Calculated properties

formula, symmetry, case, theory, strain energy per atom [meV/atom], uniaxial stress σ (positive in tension) [GPa]
InGaAlP3, P3m1, "+2.4% uniaxial strain along [0001], other dimensions held", PET-OMAD-S+D3(BJ) (machine-learned potential), 5.763, 3.558